| crystal | case | theory | remark | result |
|---|---|---|---|---|
| La,Sc-codoped m-Hf₀.₅Zr₀.₅O₂ (P21/c), 6.25% La and 6.25% Sc per cation site, compensating V_O on 3.12% of O sites | stress-free, one quasi-random Hf14Zr14La2Sc2O62 cell | HSE06 | - | orientationally averaged static dielectric constant, clamped cell 18.6; minimum principal value of the static relative permittivity tensor at fixed strain 16.0; median principal value of the static relative permittivity tensor, constant strain 19.2; highest principal static k value at fixed strain 20.5 |
| FSG (SiOF) with 7 at.% F (modeled as Si₃₆F₈O₆₈) | reaction Si-F + H2 → Si-H + HF of one molecule with one Si-F bond, at one 1.59 Å bond picked as typical, with the attacked Si bonded to 1 F and 3 O, and the leaving F to 1 Si | rev-vdW-DF2 on r2SCAN+rVV10 geometries | the same calculation in r2SCAN+rVV10 missed its lab check on reaction energies; the glass is a bond-switching model | reaction energy E_rxn (w.r.t. the isolated molecule and bare glass, by-product outgassed, negative if downhill) 1.35 eV |
| single N-for-O substitution in a low-density model of amorphous InGaZnO₄ at 5.53 g/cm³ | at an O site originally bonded to Ga at 1.90 Å, Zn at 2.02 Å, In at 2.11 Å, Zn at 2.12 Å, Fermi level at the conduction band minimum, against ½N2 and ½O2 | HSE06 | a learned potential made the glass; not checked against measurements, and a related check on crystals missed; one site in one model | E^f (q = +1) 5.50 eV; E^f (q = -1) 3.70 eV |
| gaseous carbonyl fluoride (COF2) | O atom (bonded to C), isolated molecule | r2SCAN ΔSCF on r2SCAN+rVV10 geometries | - | oxygen 1s ionisation energy referred to the vacuum level and calibrated against one measured line 540.60 eV; ΔBE(O 1s) vs. gas-phase H₂O (reference O bonded to 2 H) 0.70 eV; ΔBE_initial(O 1s) vs. O bonded to 2 H in H₂O(g) 1.36 eV; final-state component ΔE_final of the O 1s shift from O bonded to 2 H in H₂O gas -0.66 eV |
| gaseous (allyl)(cyclopentadienyl)palladium (PdCp(allyl)) | C atom (bonded to H, 2 C and Pd; C-C 1.42 Å, C-Pd 2.06 Å), isolated molecule | HSE06 ΔSCF on r2SCAN+rVV10 geometries | its lab check passed, but lacked some of these elements | carbon 1s ionisation energy referred to the vacuum level and calibrated against one measured line 290.87 eV; ΔBE(C 1s) vs. gas-phase CH₄ (reference C bonded to 4 H) 0.03 eV |
| pre-reaction complex of the gas-phase protolysis TaBr₅ + N₂H₄ → Ta(NH₂NH)Br₄ + HBr | singlet | ωB97X-D3(BJ) | - | H-Br internuclear distance for the bond formed in going from reactants to products 2.68 angstrom; Mayer bond order for the hydrogen–bromine bond established in the course of the reaction 0.02 |
| Si-rich a-SiN:H with 13 at.% H (Si₅₂N₅₆H₁₆ model) | reaction Si-Si + HF → Si-F + H-Si of one molecule with one Si-Si bond, at one 2.41 Å bond picked as typical, with the attacked Si bonded to 1 H, 2 N and 1 Si, and the leaving Si to 3 N and 1 Si at angles of 107°, 110° and 111° to the bond | r2SCAN on r2SCAN+rVV10 geometries | not checked against measurements; the glass is a bond-switching model | insertion energy of the intact molecule from the gas phase to a site beside the bond in the empty glass 0.08 eV |
| pristine C54 TiSi₂(001) | C atom (bonded to H and 2 C, and to Ti of the surface; one of 2 alike) of intact adsorbed thiophene, coverage 0.64 per nm² | PBEsol ΔSCF on r2SCAN+rVV10 geometries | not checked against measurements; the thin slab distorts; the surface is metastable, as it has a lower form | core-level C 1s binding-energy shift (relative to C bonded to H and 2 C in gaseous thiophene, after adding the adsorbate-free surface's work function) -2.29 eV |